DFT (r2SCAN) gives the 12 O atoms (those within 4 Å of the defect) at an O vacancy holding one H (charge -1; as H on metal; the missing O was bonded to 1 In, 1 Ga and 2 Zn; nearest metals Zn at 1.7 Å, Ga at 2.0 Å, Zn at 2.3 Å, In at 2.5 Å and Zn at 3.2 Å) in low-density non-crystalline InGaZnO4 (mass density 4.75 g/cm³) (remark: not checked against measurements; a learned potential made the glass; it may ionize in a larger cell; metals trap two of the electrons, and in HSE06 such forms are almost never as stable as charge +1; without the cell's charged background, about 0.2 eV higher per unit of positive charge) a mean initial-state O 1s binding-energy shift (relative to the same atoms without the defect) of -0.20 eV.